## intermetallic Pd₈InBi₂ (Immm)
DFT (r2SCAN) results
interband part of Im ε(ω) at a photon energy of 0.5 eV: 99
interband part of Im ε(ω) at a photon energy of 0.75 eV: 49
interband part of Im ε(ω) at a photon energy of 1 eV: 36
interband part of Im ε(ω) at a photon energy of 1.25 eV: 33
interband part of Im ε(ω) at a photon energy of 1.5 eV: 26
interband part of Im ε(ω) at a photon energy of 2 eV: 18

## intermetallic Mg₄Ag₁₅Ga (P4/mmm)
DFT (r2SCAN) results
interband part of Im ε(ω) at a photon energy of 3 eV: 6.1
interband part of Im ε(ω) at a photon energy of 5 eV: 3.4

## ZrPd₂P₂ (zirconium palladium phosphide) (P3̄m1)
DFT (r2SCAN) results
interband part of Im ε(ω) at a photon energy of 0.5 eV: 28
interband part of Im ε(ω) at a photon energy of 0.75 eV: 11
interband part of Im ε(ω) at a photon energy of 1 eV: 8.5
interband part of Im ε(ω) at a photon energy of 1.25 eV: 11
interband part of Im ε(ω) at a photon energy of 1.5 eV: 14
interband part of Im ε(ω) at a photon energy of 2 eV: 14

## intermetallic Zr₆PtZn (I4/mmm)
DFT (r2SCAN) results
interband part of Im ε(ω) at a photon energy of 3 eV: 11
interband part of Im ε(ω) at a photon energy of 5 eV: 9.6

## TiPdSb (titanium palladium antimonide) (F4̄3m)
DFT (r2SCAN) results
interband part of Im ε(ω) at a photon energy of 0.5 eV: 20
interband part of Im ε(ω) at a photon energy of 0.75 eV: 11
interband part of Im ε(ω) at a photon energy of 1 eV: 8.5
interband part of Im ε(ω) at a photon energy of 1.25 eV: 8.5
interband part of Im ε(ω) at a photon energy of 1.5 eV: 8.2
interband part of Im ε(ω) at a photon energy of 2 eV: 14

## Ti2PdAl (Cmmm)
DFT (r2SCAN) results
interband part of Im ε(ω) at a photon energy of 3 eV: 13
interband part of Im ε(ω) at a photon energy of 5 eV: 8.1

## La3Ga4Cl (I4/mcm)
DFT (r2SCAN) results
interband part of Im ε(ω) at a photon energy of 0.5 eV: 34
interband part of Im ε(ω) at a photon energy of 0.75 eV: 24
interband part of Im ε(ω) at a photon energy of 1 eV: 21
interband part of Im ε(ω) at a photon energy of 1.25 eV: 24
interband part of Im ε(ω) at a photon energy of 1.5 eV: 22
interband part of Im ε(ω) at a photon energy of 2 eV: 20

## NaAgCl5 (C2/c)
r2SCAN+rVV10 results
interband part of Im ε(ω) at a photon energy of 3 eV: 0.99
interband part of Im ε(ω) at a photon energy of 5 eV: 0.76

## SrPdGa₂Si (strontium palladium gallium silicide) (Imm2)
DFT (r2SCAN) results
interband part of Im ε(ω) at a photon energy of 0.5 eV: 19
interband part of Im ε(ω) at a photon energy of 0.75 eV: 22
interband part of Im ε(ω) at a photon energy of 1 eV: 20
interband part of Im ε(ω) at a photon energy of 1.25 eV: 16
interband part of Im ε(ω) at a photon energy of 1.5 eV: 13
interband part of Im ε(ω) at a photon energy of 2 eV: 19

## intermetallic Fe₂VAl (P4/mmm)
DFT (r2SCAN) results
interband part of Im ε(ω) at a photon energy of 0.5 eV: 24
interband part of Im ε(ω) at a photon energy of 0.75 eV: 14
interband part of Im ε(ω) at a photon energy of 1 eV: 17
interband part of Im ε(ω) at a photon energy of 1.25 eV: 18
interband part of Im ε(ω) at a photon energy of 1.5 eV: 28
interband part of Im ε(ω) at a photon energy of 2 eV: 38

## Sr2Pd4Ga3Bi (P-4m2)
DFT (r2SCAN) results
interband part of Im ε(ω) at a photon energy of 0.5 eV: 93
interband part of Im ε(ω) at a photon energy of 0.75 eV: 59
interband part of Im ε(ω) at a photon energy of 1 eV: 37
interband part of Im ε(ω) at a photon energy of 1.25 eV: 31
interband part of Im ε(ω) at a photon energy of 1.5 eV: 25
interband part of Im ε(ω) at a photon energy of 2 eV: 9.5

## MgZrPt2Zn2 (P-3m1)
DFT (r2SCAN) results
interband part of Im ε(ω) at a photon energy of 0.5 eV: 78
interband part of Im ε(ω) at a photon energy of 0.75 eV: 41
interband part of Im ε(ω) at a photon energy of 1 eV: 24
interband part of Im ε(ω) at a photon energy of 1.25 eV: 21
interband part of Im ε(ω) at a photon energy of 1.5 eV: 18
interband part of Im ε(ω) at a photon energy of 2 eV: 17

## Co₂FeGe (cobalt iron germanide) (P4/mmm)
DFT (r2SCAN) results
interband part of Im ε(ω) at a photon energy of 3 eV: 16
interband part of Im ε(ω) at a photon energy of 5 eV: 8.6

## intermetallic PtAg₅Zn₆ (Immm)
DFT (r2SCAN) results
interband part of Im ε(ω) at a photon energy of 3 eV: 8.8
interband part of Im ε(ω) at a photon energy of 5 eV: 3.9

## intermetallic BaYPd₄In₂ (P6̄m2)
DFT (r2SCAN) results
interband part of Im ε(ω) at a photon energy of 0.5 eV: 77
interband part of Im ε(ω) at a photon energy of 0.75 eV: 40
interband part of Im ε(ω) at a photon energy of 1 eV: 20
interband part of Im ε(ω) at a photon energy of 1.25 eV: 11
interband part of Im ε(ω) at a photon energy of 1.5 eV: 9.5
interband part of Im ε(ω) at a photon energy of 2 eV: 8.7

## TiTaGe2As2 (P4mm)
DFT (r2SCAN) results
interband part of Im ε(ω) at a photon energy of 3 eV: 27
interband part of Im ε(ω) at a photon energy of 5 eV: 16